Calculated properties

At the transition-state theory on HSE06-D3(BJ)//r2SCAN+rVV10 level, the reaction O-H* + HfCp(NMe2)3 → O-Hf(C5H5)(NMe2)2* + HNMe2 (HfCp(NMe2)3 = (cyclopentadienyl)tris(dimethylamido)hafnium) at a full inhibitor layer of benzotriazole (bound by benzotriazole + OH* → C6H4N3* + H2O; 2.1 per nm²), less one molecule per cell, on amorphous SiO2 with 4.1 OH/nm² (10 Pa gas pressure, 1.45 nm² cell) (remark: not checked against measurements; from a constrained structure, not a true saddle; one patch of a glass that a learned potential made; the reference layer relaxed to a lower form; the slab has a lower form; with estimated vibrations) shows a base-10 logarithm of the per-site net rate in s⁻¹ at 150 °C, assuming no competing reactions of 4.0, a base-10 logarithm of the per-site net rate in s⁻¹ at 250 °C, assuming no competing reactions of 2.7 and a base-10 logarithm of the per-site net rate in s⁻¹ at 350 °C, assuming no competing reactions of 1.5.